Calculated properties

Calculations on Pb on the Ga site (Pb_Ga) in beta-GaAlO3 [C2/m] (doped with 16.7% lead) with vdW-DF-cx yield a net μ_spin per cell of 0.903 μ_B and a largest local magnetic moment (spin contribution) of 0.223 μ_B.

With AM05, we obtain for a neutral Sb vacancy in Na2Mn2AsSb [P4mm] (24-atom cell) (remark: doubtful) a net μ_spin per cell of 0.296 μ_B and a largest local magnetic moment (spin contribution) of 3.646 μ_B.

With r²SCAN, we obtain for a neutral vacancy on the Ge sublattice (V_Ge) (site 1 of 5) in Ge5Si7 [P3m1] (36 atoms per supercell) (remark: doubtful: the moment doesn't fit the electron count, so bands are partly filled on this k-mesh) a net μ_spin per cell of 0.746 μ_B and a largest local magnetic moment (spin contribution) of 0.134 μ_B.

With r2SCAN+D3(BJ), we obtain for Ta on the Th site (Ta_Th) in zircon thorium germanate (1 of 6 replaced) a net μ_spin per cell of 1 μ_B.

Calculations on a neutral Ti-on-Nb antisite defect (Ti_Nb) in TiNbO4 [P-421m] (24 atoms per supercell) with r²SCAN yield a net μ_spin per cell of 2.996 μ_B and a largest local magnetic moment (spin contribution) of 0.507 μ_B.

With GGA-PBEsol, we obtain for C on the N site (C_N) (next to 2 Ga, 2 Sc and 2 Y) in Sc2YGaN4 [Pmmm] (1 of 16 replaced) (remark: doubtful: the moment doesn't fit the electron count, so bands are partly filled on this k-mesh) a net μ_spin per cell of 0.691 μ_B and a largest local magnetic moment (spin contribution) of 0.147 μ_B.

Calculations on a neutral vacancy on the Sb sublattice (V_Sb) (site 4 of 6) in Ga5AlSb6 [P3m1] (36 atoms per supercell) with PBE+D4 (remark: doubtful) yield a net μ_spin per cell of 0.333 μ_B and a largest local magnetic moment (spin contribution) of 0.066 μ_B.

Calculations on In on the Si site (In_Si) (site 3 of 5) in 15R-silicon carbide (1 of 20 replaced) with r²SCAN (remark: doubtful: the moment doesn't fit the electron count, so bands are partly filled on this k-mesh) yield a net μ_spin per cell of 0.778 μ_B and a largest local magnetic moment (spin contribution) of 0.144 μ_B.

With r²SCAN, we obtain for a neutral Li-on-Sr antisite in LiSr3SbO6 [R-3c] (44-atom cell) a net μ_spin per cell of 1 μ_B and a largest local magnetic moment (spin contribution) of 0.073 μ_B.

With GGA-PBE, we obtain for Li on the Mg site (Li_Mg) in magnesium metasilicate [P-1] (1 of 6 replaced) a net μ_spin per cell of 1 μ_B and a largest local magnetic moment (spin contribution) of 0.149 μ_B.

With GGA-PBEsol, we obtain for a neutral vacancy on the Mg sublattice (V_Mg) (site 2 of 5) in Mg5ZnO6 [Amm2] (48 atoms per supercell) (remark: doubtful: the moment doesn't fit the electron count, so bands are partly filled on this k-mesh) a net μ_spin per cell of 1.109 μ_B and a largest local magnetic moment (spin contribution) of 0.180 μ_B.

Calculations on Bi on the Sn site (Bi_Sn) in calcium orthostannate [Pbam] (1 of 4 replaced) with GGA-PBE (remark: doubtful) yield a net μ_spin per cell of 0.500 μ_B and a largest local magnetic moment (spin contribution) of 0.085 μ_B.

Calculations on Hg on the In site (Hg_In) in YScInN3 [Imm2] (-1% biaxial strain in the (100) plane, 1/5 doping) with GGA-PBE (remark: doubtful: the moment doesn't fit the electron count, so bands are partly filled on this k-mesh) yield a net μ_spin per cell of 0.756 μ_B and a largest local magnetic moment (spin contribution) of 0.083 μ_B.

Calculations on Al on the Si site (Al_Si) (site 2 of 2) in GeSi5N8 [I-4] (doped with 10% aluminum) with MS2 yield a net μ_spin per cell of 1 μ_B and a largest local magnetic moment (spin contribution) of 0.071 μ_B.

Calculations on Cl on the O site (Cl_O) (next to 1 Ta) in Ba2ScTaO6 [P4/mmm] (1 of 24 replaced) with HSE06+D3(BJ)-ATM (remark: doubtful) yield a net μ_spin per cell of 0.500 μ_B and a largest local magnetic moment (spin contribution) of 0.106 μ_B.

With optB88-vdW, we obtain for Cu substituting for Sn in SnPb3O4 [I4mm] (1 in 4) a net μ_spin per cell of 1 μ_B and a largest local magnetic moment (spin contribution) of 0.486 μ_B.